First-principles data

compound; symmetry; method; ΔE_f [eV per atom]
CsBeH3; Immm; r²SCAN+rVV10; -0.3